Computed values

Formula & Space group & Theory & Result \\
\hline
CsLiSnS$_2$ & C2/m, #12 & r2SCAN+rVV10 & absolute value of the nuclear quadrupole coupling constant of lithium 0.045 MHz; highest pure quadrupole resonance frequency of lithium 0.023 MHz; principal EFG component V$_{zz}$ at the Sn site -15.4 ×10²¹ V/m²; EFG asymmetry (Sn) 0.25 \\
TiMnCo2Rh2Al2 & P-4m2 & r2SCAN meta-GGA & average QTAIM atomic volume of Ti 8.9 Å³; average QTAIM atomic volume of Mn 10.5 Å³; average QTAIM atomic volume of Co 14.7 Å³; average QTAIM atomic volume of Rh 21.4 Å³; average QTAIM atomic volume of Al 6.0 Å³ \\
LaTaPt$_2$Sn$_2$ & Pmn2$_1$, #31 & HSE06 hybrid DFT & theoretical VBM–CBM gap 0.95 eV \\
FeNiAs & Pm, #6 & r2SCAN meta-GGA & bulk elastic modulus 140 GPa \\
Cu$_4$In & I4/m, #87 & r2SCAN meta-GGA & unscreened plasma frequency 9.01 eV; root mean square (RMS) electron velocity on the Fermi surface 11.8 ×10⁵ m/s; electrical resistivity times electron MFP 7.40 ×10⁻¹⁶ Ω m²; smallest intraband plasma frequency 8.99 eV; maximum Drude plasma frequency 9.01 eV; best-axis ρλ 7.40 ×10⁻¹⁶ Ω m² \\
BaCeCuSeS$_2$ & Cmcm, #63 & r2SCAN+rVV10 & minimum Cu–S interatomic distance 2.32 Å; minimum Cu–Se interatomic distance 2.53 Å; minimum Ce–S interatomic distance 2.86 Å; minimum Ba–S interatomic distance 3.21 Å \\
Nd$_2$Ir$_3$Ge$_5$ & Ibam, #72 & r2SCAN meta-GGA & C11 242 GPa; C12 111 GPa; C13 110 GPa; C22 254 GPa; C23 100 GPa; C33 200 GPa \\
Y$_6$SiTe$_3$Se$_2$ & C2/m, #12 & r2SCAN+rVV10 & atomic volume 26.6 Å³/atom \\
C$_3$H$_5$N & Pnma, #62 & HSE06 hybrid DFT & theoretical VBM–CBM gap 7.66 eV \\
Ba$_2$Mg$_7$ & R$\bar{3}$m, #166 & r2SCAN meta-GGA & spectral width of the indefinite-permittivity range 0.00 eV; absorptive part ε$_2$ of the interband dielectric function averaged from 800 to 2500 nm 39 \\
Rb$_8$Ni$_3$O$_8$ & C2/m, #12 & r2SCAN+U & m$_e$* (DOS) 23 mₑ; N$_C$ (300 K) 2.9e+21 per cm³; energy offset of the next same-spin conduction band 0.01 eV; hole effective mass 21 mₑ; hole density-of-states effective mass 13 mₑ; hole effective density of states (Nv) at 300 K 1.2e+21 per cm³ \\
BaNi2Ge2 & Pnma & r2SCAN meta-GGA & average QTAIM atomic volume of Ba 27.3 Å³; average QTAIM atomic volume of Ni 15.2 Å³; average QTAIM atomic volume of Ge 22.4 Å³ \\
RbCrTe$_2$ & P$\bar{3}$m1, #164 & r2SCAN+rVV10 & atomic volume 30.6 Å³/atom \\
Ag$_4$NiF$_7$ & P$\bar{1}$, #2 & r2SCAN+U & largest spin magnetic moment in an atom-centered sphere 1.73 μ_B \\
ordered Mg$_{0.5}$Hg$_{0.5}$O & R$\bar{3}$m, #166 & r2SCAN shifted to the HSE06 gap & zero-frequency electronic refractive index 2.21; clamped-ion dielectric permittivity ε(∞) 4.86; real refractive index (589 nm) 2.30; double refraction at long wavelengths 0.374; double refraction for 589 nm light 0.419; Abbe number (ν$_d$) 17 \\
TiNi$_4$Pt$_3$ & I4/mmm, #139 & r2SCAN meta-GGA & spectral width of the indefinite-permittivity range 0.00 eV; absorptive part ε$_2$ of the interband dielectric function averaged from 800 to 2500 nm 73 \\